DFT results

| crystal | symmetry | case | functional | result |
|---|---|---|---|---|
| W3Ir2Pt3 | Amm2 | (100) surface | r2SCAN meta-GGA | surface energy 2.39 J m-2 |
| ScTi$_{2}$Ni$_{4}$Pd$_{5}$ | P4/mmm | - | r2SCAN meta-GGA | E$_{form}$ -0.56 eV atom⁻¹ |
| BeGe$_{2}$O$_{5}$ | Pnnm | - | r2SCAN meta-GGA | crystal density 4.68 g/cm^3; formation energy ΔE$_{cp}$ relative to the most competing phases 49 meV per atom; cohesion energy 5.29 eV atom⁻¹ |
| Sc$_{2}$MoAl$_{3}$ | R$\bar{3}$m | (12$\bar{3}$2) face | r2SCAN meta-GGA | WF 3.79 eV |
| PdTeSe | P3m1 | - | r2SCAN+rVV10 | total magnetic moment per atom 0.00 μ_B/atom |
| HgZn3Si21P3 | P-3m1 | - | r2SCAN+rVV10 | total magnetic moment per atom 0.00 μ_B/atom |
| ZnCN2 | I-42d | neutral Zn vacancy | r2SCAN meta-GGA | total magnetic moment difference (cell with one vacancy minus perfect cell) 0.00 Bohr magnetons |
| Pd$_{2}$ZnSi | P2$_{1}$/m | - | r2SCAN meta-GGA | calculated E$_{g}$ 0.00 eV |